Simulation summary

compound, space group, case, method, result
MoPt2-type VPt2, Immm, "(001) surface, 16.8 Å film", DFT (PBEsol), density of states N(E) averaged over approximately EF ± 0.2 eV 1.048 states/eV per atom
CsCl-type ZrRu (1 1 0), -, 9.1 Å film, DFT (r2SCAN), density of states N(E) averaged over approximately EF ± 0.2 eV 0.726 states/eV per atom
bcc Fe (1 1 1), -, 12.2 Å film, PW91, density of states N(E) averaged over approximately EF ± 0.2 eV 1.014 states/eV per atom; near-EF spin polarization -2.74 %; maximum local spin moment 3.079 Bohr magnetons
cubic CoCuAl (1 1 0), "F-43m, #216", 9.7 Å film, WC, density of states N(E) averaged over approximately EF ± 0.2 eV 0.829 states/eV per atom; maximum local spin moment 1.061 Bohr magnetons
TiSi, -, "(100)-cut slab, about 10 Å thick, with Cu for the outermost Si", DFT (PBEsol), density of states N(E) averaged over approximately EF ± 0.2 eV 0.859 states/eV per atom; near-EF spin polarization 16.98 %; maximum local spin moment 0.334 Bohr magnetons
tetragonal AlWMo, "I4mm, #107", -, DFT (PBEsol), density of states N(E) averaged over approximately EF ± 0.2 eV 0.766 states/eV per atom; mean magnitude of the group velocity on the Fermi surface 3.551 10⁵ m/s
AlB2-type TiB2 (11-20), "P6/mmm, #191", 7.5 Å film, DFT (r2SCAN), density of states N(E) averaged over approximately EF ± 0.2 eV 0.407 states/eV per atom
YCo2B2, I4/mmm, "(101) surface, 6.6 Å film", DFT (PBE), density of states N(E) averaged over approximately EF ± 0.2 eV 0.485 states/eV per atom
monoclinic Ta2NbC3 (1 0 0), "C2/m, #12", 13.3 Å film, PW91, density of states N(E) averaged over approximately EF ± 0.2 eV 0.248 states/eV per atom
SrNi2As2, -, "(101)-cut slab, about 8 Å thick (on the ordered crystal's own axes), with Sb for the outermost As", DFT (LDA), density of states N(E) averaged over approximately EF ± 0.2 eV 0.755 states/eV per atom
orthorhombic HfZrN (1 0 0), "Pmn21, #31", 6.6 Å film, DFT (r2SCAN), density of states N(E) averaged over approximately EF ± 0.2 eV 0.815 states/eV per atom
orthorhombic LuRuB4 (0 1 0), "Pbam, #55", 17.1 Å film, DFT (PBE), density of states N(E) averaged over approximately EF ± 0.2 eV 0.250 states/eV per atom